## a-InGaZnO4 functionalized with OH at 6.9 groups/nm², surface Zn atom (bonded to 4 O; 1.9 Å below the adsorbate-free surface's top heavy atom) beside reacted TaCl5 (split into Cl4Ta (on In and O) and Cl (on Ga)), coverage 0.86 per nm²
PBEsol ΔSCF on r2SCAN+rVV10 geometries results
remark: its lab check passed, but had no case like this; one small patch, and a learned potential made the glass; the surface is metastable, as it has a lower form; its calibration, in a metal, may not carry over; other products may be lower
core-level Zn 2p3/2 binding energy (from the vacuum level of the adsorbate-free surface, calibrated to one measured line): 1026.06 eV